| crystal | symmetry | case | theory | mean atomic volume [Å3/atom] |
|---|---|---|---|---|
| ScAuAg | I4mm | +1% axial strain in the [110] direction | PET-MAD-S 1.6 (machine-learned potential) | 18.6 |